{"compound": "orthorhombic CrSeI", "space_group": "No. 59", "system": "nanosheet, 2-layer", "method": "DFT-r2SCAN", "electron affinity [eV]": 5.4}
{"compound": "Au2Ga2Sb", "space_group": "P63/mmc", "system": "(0001) surface, 6.4 Å film", "method": "DFT-PBEsol", "work function [eV]": 4.3}
{"compound": "CaNbIr2Al", "space_group": "F222", "method": "PBEsol+DMFT", "largest lasting moment of a d shell in the paramagnet [μB]": 0.139, "largest instantaneous moment of a d shell [μB]": 1.723, "mass enhancement of the quasiparticles": 1.046}
{"compound": "K2NiF4-type distrontium ruthenate", "system": "substitutional N impurity at the O site (next to 1 Ru), substituted fraction x = 1/20", "method": "DFT (LDA)", "remark": "doubtful: it includes the strain energy of another functional's geometry", "substitution energy [eV]": 4.0}
{"compound": "K₂Li₂SnTe₄", "system": "(110)-oriented film, roughly 9 angstroms thick, using the ordered phase's crystallographic axes, outermost tellurium atoms replaced by selenium", "method": "TM", "ionization energy [eV]": 5.5}
{"compound": "CsRbSr2Cl6", "space_group": "Cmmm", "method": "TPSS", "energy of formation [eV/atom]": -2.4}
{"compound": "cubic NbCo₂Cu", "space_group": "No. 225", "system": "substitutional Au impurity at the Cu site, substituted fraction x = 1/8", "method": "PET-OMat-S (machine-learned potential)", "substitution energy [eV]": 0.2}
{"compound": "ilmenite-type nickel titanate", "system": "substitutional Pb impurity at the Ni site, substituted fraction x = 1/8", "method": "r2SCAN+rVV10", "remark": "not the ground state", "net spin moment of the cell [μB]": 14, "largest spin moment on one atom [μB]": 1.679}
{"compound": "In3AlAsSb3", "space_group": "Amm2", "method": "DFT-r2SCAN", "lattice constant a [Å]": 4.486, "lattice constant b [Å]": 8.987, "lattice constant c [Å]": 12.69}
{"compound": "tetragonal CaLa₂Se₄", "space_group": "No. 122", "system": "substitutional I impurity at the Se site, substituted fraction x = 1/16", "method": "PET-OMAD-S (machine-learned potential)", "substitution energy [eV]": 0.7}
{"compound": "hexagonal CaPtP", "space_group": "No. 187", "system": "(112̄0) face, thickness t = 16.1 Å", "method": "DFT-HSE06", "calculated band gap [eV]": 0.0}
{"compound": "2Ha-tantalum diselenide", "system": "substitutional Cu impurity at the Ta site, substituted fraction x = 1/8", "method": "TASK", "density of states within about 0.4 eV of the Fermi level [states/eV per atom]": 0.418}
{"compound": "monoclinic La₈Bi₂AsP₃Te₂", "space_group": "No. 12", "method": "DFT-r2SCAN", "energy of formation [eV/atom]": -1.7}
{"compound": "rhombohedral Mg₄NiCu₂", "space_group": "No. 166", "system": "neutral Cu self-interstitial, 28-site supercell, all Δμ = 0 relative to the elemental phases", "method": "AM05", "remark": "doubtful: it includes the strain energy of another functional's geometry", "defect formation energy [eV]": -0.3}
{"compound": "RbLi2AcBi2", "space_group": "P-3m1", "system": "(11-20) surface, 9.8 Å film", "method": "DFT-HSE06", "surface energy [J/m2]": 0.5}
{"compound": "rhombohedral BaAg₃Te₃", "space_group": "No. 148", "system": "neutral Te-site vacancy, 28-site supercell, all Δμ = 0 relative to the elemental phases", "method": "DFT-PBEsol", "defect formation energy [eV]": 0.8}